First-principles data

PET-OMat-S (machine-learned potential) run on ordered GaAs0.5P0.5 (P-4m2, no. 115), 2/2 SL finished: lattice thermal conductivity at 300 K, averaged over x, y and z = 26.83 W/(m·K), in-plane (⊥ c) lattice thermal conductivity at 300 K = 29.09 W/(m·K), lattice thermal conductivity parallel to c (300 K) = 22.31 W/(m·K), lattice thermal conductivity (κxx + κyy + κzz)/3 at 300 K with one isotope per element = 27.43 W/(m·K); vs experiment: GaAs0.5P0.5 (alloy, F-43m): thermal conductivity = 0.14 W/(cm K) (polycrystal, 273 K, Te-, Se- or Si-doped, n = 2-4e18 cm-3)